Computed values

Task: estimate the PBEsol, for the best-conducting or the mean polarisation result for Li2Pt2ZnGe2 (space group Pmm2, orthorhombic) (wavelength: 633, thickness: 10) (remark: above a zero of ε1 at 2.67 eV that is too damped to count).
Answer: energy of the lowest plasmon for the best-conducting or the mean polarisation 14.72 eV